DFT results

According to DFT-PBEsol, a film with its surfaces parallel to the (110) planes of Hf3RuZn2 (about 9 Å thick, with Co for the outermost Ru) has a density of states within about 0.2 eV of the Fermi energy of 0.789 states/eV per atom. According to BEEF-vdW, Al substituting for Ge in V6IrGe (Pm-3) (1 in 4) has a density of states within about 0.4 eV of the Fermi energy of 1.073 states/eV per atom. According to PBEsol0, V substituting for Cd in CdSiP2 (I-42d) (1 in 10) has a calculated ε(lowest unoccupied) − ε(highest occupied) of 1.922 eV, a net magnetic moment of the simulation cell (spin only) of 3 Bohr magnetons and a maximum local spin moment of 2.478 Bohr magnetons. According to rigid-ion Morse (force field), Ca3MgTi4O12 (Pm) has a Debye temperature from elastic constants of 747.4 K. At the DFT-HSE06 level, the (110) surface of LaPt (Fm-3m) (8.4 Å film) shows a workfunction of 3.23 eV. At the SevenNet-l3i5 (machine-learned potential) level, Pt2Ni5(101) (I4/mmm, no. 139) (7.9 Å film) shows a specific surface energy of 2.20 J/m². At the TASK level, Co2ZnAl3 (P4/mmm, no. 123) shows a magnetization M of 0.19 μB/atom. At the DFT-PBEsol level, Lu5Ge3O (P63/mcm, no. 193) shows a density of states within about 0.4 eV of the Fermi energy of 0.339 states/eV per atom. At the DFT-r2SCAN level, Sc2Si3 (Fdd2) shows a unit-cell edge length a of 9.028 Å, a b of 13.72 Å and a c-axis lattice parameter of 5.330 Å. At the r²SCAN+D3(BJ)-ATM level, an Y_{Hf} center in HfZr3STe7 (P3m1, no. 156) (1 in 4) shows a density of states within about 0.4 eV of the Fermi energy of 0.196 states/eV per atom. At the r²SCAN+D3(BJ) level, a 2D form of MgAl2Se4 (R-3m, no. 166) (1 layer) shows an E_f of -1.10 eV/atom. According to HSEsol+SOC, Ti6CuTeSe (P-6, no. 174) has a density of states within about 0.4 eV of the Fermi energy of 0.456 states/eV per atom.